First-principles data

formula; symmetry; case; theory; remark; result
Hf₂ZrS₅Se; P3m1, No. 156; under biaxial strain of +1.5% in the (0001) plane; r2SCAN+D3(BJ); -; "reciprocal of the direction-averaged inverse hole effective mass 0.350 m_e; strain energy per atom 5.127 meV per atom; average in-plane stress (tensile positive) 2.435 GPa"
Al2InGaO6; P-6m2; -; PBEsol; doubtful; reciprocal of the direction-averaged inverse hole effective mass 1.624 m_e
GeSi₂O₆; C2, No. 5; +2.4% [001] uniaxial strain, lateral dimensions fixed; LDA; doubtful; reciprocal of the direction-averaged inverse hole effective mass 3.557 m_e
aluminum oxide; Pna2₁, No. 33; sheared by +4.5% between the [001] and [010] axes; PBE; -; "reciprocal of the direction-averaged inverse hole effective mass 4.195 m_e; strain energy per atom 5.796 meV per atom; shear stress component 4.409 GPa"